{"formula": "Cd4TeSe2S", "sg": "I-42m", "case": "(110) surface, ending in Cd over 2 Se, from the bulk band edges", "xc": "HSE06", "EA [eV]": 4.58}
{"formula": "triclinic Dy2CuS2O14Te2", "sg": "P-1, No. 2", "case": "(011) surface plane, outermost layer half a plane of O, subsurface half a plane of S2O2, O, half a plane of O and Dy", "xc": "r²SCAN", "remark": "4f moments left out", "site-projected magnetic moment of the outermost Cu atoms [μ_B]": 0.67}